Calculated properties

At the r2SCAN+rVV10 level, BaCa3Pd (I4mm) shows a barium 5d density of states at the Fermi energy per eV per barium atom of 1.09, a calcium 3d density of states at the Fermi energy per eV per calcium atom of 0.45 and a palladium 4d density of states at the Fermi energy per eV per palladium atom of 0.048. At the r²SCAN level, LaNi6Ge4 (P-6m2) shows a lanthanum 5d density of states at the Fermi energy per eV per lanthanum atom of 0.66, a lanthanum 4f density of states at the Fermi energy per eV per lanthanum atom of 0.051, a nickel 3d density of states at the Fermi energy per eV per nickel atom of 0.65, a germanium 4s density of states at the Fermi energy per eV per germanium atom of 0.030 and a germanium 4p density of states at the Fermi energy per eV per germanium atom of 0.33.